First-principles data

With PET-OMat-S (machine-learned potential), we obtain for AlNi₂Pt₃ in Cmmm an isotropic shear modulus μ (Hill approximation) of 76.88 GPa, a VRH Young's modulus of 204.9 GPa, a Poisson's ratio from the Hill-averaged bulk and shear moduli of 0.333, a longitudinal sound speed in the polycrystalline material of 4.556 km s⁻¹, a shear sound speed (polycrystalline) of 2.282 km s⁻¹ and a ΘD (elastic) of 318.7 K.
Calculations on Ba₂CaS₄Sr in Cmmm with PET-OMat-S (machine-learned potential) yield an isotropic shear modulus μ (Hill approximation) of 28.16 GPa, a VRH Young's modulus of 69.89 GPa, a highest zone-center phonon frequency of the computed cell of 260.2 1/cm, a ΔH_mix relative to Sr₃CaS₄ (Cmmm) and Ba₃CaS₄ (Cmmm) of 37.84 meV/atom, a Poisson's ratio from the Hill-averaged bulk and shear moduli of 0.241 and a longitudinal sound speed in the polycrystalline material of 4.740 km s⁻¹.
Calculations on ZrPd5Ag2 in I4/mmm with PET-MAD-S 1.6 (machine-learned potential) yield an isotropic shear modulus μ (Hill approximation) of 51.66 GPa, a VRH Young's modulus of 136.8 GPa, an elastic constant C11 of 176.0 GPa, an elastic constant C12 of 98.89 GPa, an elastic constant C13 of 110.7 GPa and an elastic constant C33 of 171.2 GPa.
Calculations on BaSr3S4 in P4/mmm with PET-MAD-S 1.6+D3(BJ) (machine-learned potential) yield an isotropic shear modulus μ (Hill approximation) of 33.70 GPa, a VRH Young's modulus of 83.24 GPa, an elastic constant C11 of 94.80 GPa, an elastic constant C12 of 43.77 GPa, an elastic constant C13 of 18.32 GPa and an elastic constant C33 of 120.8 GPa.
With PET-MAD-S 1.6 (machine-learned potential), we obtain for Ti2Nb3N5 in C2/m an isotropic shear modulus μ (Hill approximation) of 122.2 GPa, a VRH Young's modulus of 319.4 GPa, a Poisson's ratio from the Hill-averaged bulk and shear moduli of 0.307, a longitudinal sound speed in the polycrystalline material of 7.804 km s⁻¹, a shear sound speed (polycrystalline) of 4.121 km s⁻¹ and a ΘD (elastic) of 631.3 K.
Calculations on Al₃Sr₂Zn in Cm with PET-OMat-S (machine-learned potential) yield an isotropic shear modulus μ (Hill approximation) of 26.57 GPa, a VRH Young's modulus of 65.08 GPa, a Poisson's ratio from the Hill-averaged bulk and shear moduli of 0.225, a longitudinal sound speed in the polycrystalline material of 4.570 km s⁻¹, a shear sound speed (polycrystalline) of 2.723 km s⁻¹ and a ΘD (elastic) of 307.6 K.
With PET-OMat-S (machine-learned potential), we obtain for AsLa₈NP₂S₃ in C2/m an isotropic shear modulus μ (Hill approximation) of 42.09 GPa, a VRH Young's modulus of 104.7 GPa, a highest zone-center phonon frequency of the computed cell of 282.4 1/cm, a ΔH_mix relative to La₈P₃NS₃ (R3̄m) and La₈As₃NS₃ (R3̄m) of 1.645 meV/atom, a Poisson's ratio from the Hill-averaged bulk and shear moduli of 0.243 and a longitudinal sound speed in the polycrystalline material of 4.771 km s⁻¹.
With PET-OMat-S (machine-learned potential), we obtain for ordered Mg₀.₂₅Cd₀.₇₅S in P4̄3m an isotropic shear modulus μ (Hill approximation) of 18.37 GPa, a VRH Young's modulus of 49.47 GPa, a ΔH_mix relative to CdS (F4̄3m) and MgS (F4̄3m) of 1.476 meV/atom, a Poisson's ratio from the Hill-averaged bulk and shear moduli of 0.347, a longitudinal sound speed in the polycrystalline material of 4.418 km s⁻¹ and a shear sound speed (polycrystalline) of 2.140 km s⁻¹.